First-principles data

bare Cu(111) versus methylated amorphous SiO2 (a model of SiOCH), with 2.8 Si-CH3 and 1.4 OH per nm², initial uptake of RuO4 after the inhibitor butanethiol (100 Pa; a full layer wherever it stays), p_precursor = 10 Pa
functional: transition-state theory on rev-vdW-DF2//r2SCAN+rVV10 (no better than guessing on published processes)
remark: this method missed its lab check on sticking probabilities; first steps on ideal surfaces, not a film's selectivity; one patch of a glass that a learned potential made; the slab may have a lower form; this approach missed its lab check on selectivity; uptake on Cu(111) is rough; uptake on SiOCH may be too low
log10 uptake rate on Cu(111) minus log10 uptake rate on SiOCH at 150 °C: 4.4
log10 uptake rate on Cu(111) minus log10 uptake rate on SiOCH at 250 °C: 3.5